## hydroxylated (101) face of α-cristobalite SiO₂ with 4.9 OH nm⁻² present as single silanols, band of the bend of OH bonded to Si (mixed with the Si-O stretch of OH bonded to Si; motion of the slab's own bonds; 2 modes per cell) at the reacting site before the step Mo(CO)6 → Mo(CO)5* + CO, cell area 1.6 nm²
GGA-PBEsol results
remark: not checked against measurements; rough, from few k-points
IR band intensity per simulation cell (sum over both field directions parallel to the surface): 220 km/mol